Computed values

At the r²SCAN+rVV10 level, the reaction Si3H8(g) + H* → Si2H5* + SiH4(g) (exchange with a surface group; the molecule's Si atom gives one of its own H atoms to the leaving group, and takes the surface's) at a surface Ge atom next to Si on H/Si(001)-(2×1) (slab model with a 2.36 nm² lateral cell) shows a d(Si–Ge) at the TS (bond formed) of 3.09 Å, a TS bond distance Si-H, shorter of the two bonds formed in the reaction of 1.60 Å, a distance between Si and H at the transition state, the longer of two bonds the reaction forms of 2.28 Å, a transition-state interatomic distance of the Si–Si bond broken in the reaction of 2.84 Å, a R(Si-H) in the transition-state geometry, bond broken of 1.69 Å and a R(Ge-H) in the transition-state geometry, bond broken of 1.56 Å.